Computed values

According to PBE, trigonal ordered InHf₀.₅Ti₀.₅Si [P3̄m1] has a density of states within about 0.2 eV of the Fermi level of 0.791 states/eV per atom.
At the PBEsol level, Na3Bi2 [C2/c] (-2.4% uniaxial strain along [100]) (remark: doubtful) shows a density of states within about 0.2 eV of the Fermi level of 0.293 states/eV per atom.
According to PW91, B2 PdCu (remark: doubtful) has a density of states within about 0.2 eV of the Fermi level of 0.609 states/eV per atom.
At the r²SCAN+rVV10 level, Nb4CN3 [Cmmm] (+1.12% shear strain between [001] and [010]) shows a density of states within about 0.2 eV of the Fermi level of 0.377 states/eV per atom.
At the r²SCAN level, Mn4GaAlP4 [C2/m] shows a density of states within about 0.2 eV of the Fermi level of 0.594 states/eV per atom, a spin polarisation near the Fermi level of -2.95 % and a largest spin moment on one atom of 2.015 μB.
According to WC, tetragonal Hf₄CN₂ [I4̄m2] (-2.25% uniaxial strain along [110], other dimensions held) has a density of states within about 0.2 eV of the Fermi level of 0.547 states/eV per atom.
According to LDA, SnAlAsSe [P4/mmm] has a density of states within about 0.2 eV of the Fermi level of 0.262 states/eV per atom and a mean Fermi velocity of 9.409 10⁵ m/s.
At the PBE level, IrPtSi2 [P21/m] (+1.5% biaxial strain in the (001) plane) shows a density of states within about 0.2 eV of the Fermi level of 0.147 states/eV per atom, an energy relative to the unstrained cell of 7.064 meV/atom and a mean in-plane stress, positive in tension of 4.938 GPa.
According to PBEsol, hexagonal AlCu [P6̄m2] has a density of states within about 0.2 eV of the Fermi level of 0.247 states/eV per atom and a mean Fermi velocity of 8.366 10⁵ m/s.
According to PBEsol, orthorhombic TiNbSi₄ [F222] (+0.5% biaxial strain in the (100) plane) has a density of states within about 0.2 eV of the Fermi level of 0.264 states/eV per atom, an energy relative to the unstrained cell of 0.811 meV/atom and a mean in-plane stress, positive in tension of 2.043 GPa.
According to rSCAN, hexagonal AgCuN [P6₃/mmc] (started as P63/mmc) has a density of states within about 0.2 eV of the Fermi level of 0.600 states/eV per atom.
At the PBEsol level, rhombohedral Si₂VMo₂N₅ [R3m] (+1.5% uniaxial strain along [0001]) shows a density of states within about 0.2 eV of the Fermi level of 0.410 states/eV per atom, an energy relative to the unstrained cell of 3.519 meV/atom and a uniaxial stress, positive in tension of 8.569 GPa.